Computed values

formula & space group & method & N(E) within ~0.4 eV of E_F [states/eV per atom] & Hill-averaged shear modulus G_H [GPa] & Young's modulus (Voigt–Reuss–Hill average) [GPa] & elastic stiffness c11 [GPa] & elastic stiffness c12 [GPa] & elastic stiffness c13 [GPa] \\
\hline
AlB2-type YB2 & P6/mmm & DFT-r2SCAN & 0.293 & 156.7 & 358.1 & 367.7 & 51.16 & 77.51 \\